Task: estimate the r2SCAN+SOC result for cubic Pt6In2N (space group Fm-3m, No. 225).
Answer: density of states within about 0.2 eV of the Fermi energy 0.603 states/eV per atom

Q: What does GFN1-xTB (tight binding) give for rhombohedral In7P6Sb (space group R3m, No. 160)?
A: The V/N is 27.5 Å^3/atom.

Q: What does DFT (PBEsol) give for tetragonal CuMgZnAlTe4 (space group I-4, No. 82)?
A: The electron effective mass m* is 0.12 m_e.

Task: estimate the r2SCAN meta-GGA result for orthorhombic Sc2AlN3 (space group Immm, No. 71) (under an applied pressure of 10 GPa).
Answer: lowest zone-center optical phonon frequency (negative if imaginary) 143.7 cm⁻¹, lattice thermal conductivity (κ_xx + κ_yy + κ_zz)/3 at room temperature 18.45 W/mK and average κ_L at room temperature (isotopically pure) 18.45 W/mK

Q: What does WC give for tetragonal YCo2Ge2 (space group I4/mmm, No. 139)?
A: The computed band gap E_g is 0.00 eV.

Q: What does HSE06 hybrid DFT give for tetragonal CdSnZn2Te4 (space group I-4, No. 82) (+1.5% [001] uniaxial strain, lateral dimensions fixed)?
A: The average distance from each atom to its closest neighbor is 2.763 Å, the shortest Sn nearest-neighbour distance is 3.094 Å and the longest Sn bond length in the first coordination shell is 3.094 Å.

Task: estimate the DFT (PBEsol) result for rhombohedral In4AlAs3Sb2 (space group R3m, No. 160) (+1.5% equibiaxial strain in (0001)).
Answer: V/N 30.2 Å^3/atom

Task: estimate the optB86b-vdW result for rhombohedral SbGa3P3As (space group R3m, No. 160) (remark: doubtful: it includes the strain energy of another functional's geometry).
Answer: enthalpy of formation -0.14 eV per atom

Q: What does MACE-MPA-0 (machine-learned potential) give for orthorhombic TaPt2 (space group Cmcm, No. 63) (-1.5% uniaxial strain parallel to [100]) (remark: without LO-TO splitting)?
A: The ω_max(Γ) is 172 cm⁻¹.

Q: What does PET-MAD-S 1.6 (machine-learned potential) give for tetragonal AuCu2SbS4 (space group I-42m, No. 121) (-1% uniaxial strain parallel to [001])?
A: The lowest zone-center optical phonon frequency (negative if imaginary) is -33.02 cm⁻¹.

Task: estimate the MACE-MPA-0 (machine-learned potential) result for MgNi2Al (space group P4/mmm) (+0.75% uniaxial strain along [110]).
Answer: V/N 13.0 Å^3/atom

Task: estimate the MACE-MPA-0 (machine-learned potential) result for InB3Sb2As2 (space group Amm2) (-1.5% biaxial strain in the (001) plane).
Answer: strain-induced change in total energy 2.384 meV per atom and mean biaxial stress (tension positive) -1.332 GPa

Q: What does r2SCAN+D3(BJ) give for trigonal Pb2TiS3Se3 (space group P3m1, No. 156)?
A: The D_calc is 6.056 g/cm3, the average distance from each atom to its closest neighbor is 2.644 Å, the cell length a is 3.757 Å, the lattice parameter c is 17.84 Å and the mean distance between the lead site and the 6 closest atoms is 2.718 Å.

Q: What does SevenNet-l3i5+D3(BJ) (machine-learned potential) give for rhombohedral ordered GaTe0.5Se0.5 (space group R3m, No. 160) (+1.5% equibiaxial strain in (0001))?
A: The strain-induced change in total energy is 2.921 meV per atom and the mean biaxial stress (tension positive) is 1.124 GPa.

Q: What does DFT (PBEsol) give for hexagonal zinc(II) selenide (space group P63/mmc, No. 194)?
A: The lowest zone-center optical phonon frequency (negative if imaginary) is 51.50 cm⁻¹.

Task: estimate the r2SCANh result for trigonal barium cadmium tantalate (space group P-3m1, No. 164).
Answer: computed minimum direct band gap 5.128 eV